Computed values

Q: What does r2SCAN give for the Hf₃BSe₃(001) surface in P2₁/m?
A: The surface energy is 0.26 J/m².

Task: estimate the r2SCAN result for the ZnBeGe₂As₄(116) surface in I4̄.
Answer: surface energy 0.87 J/m²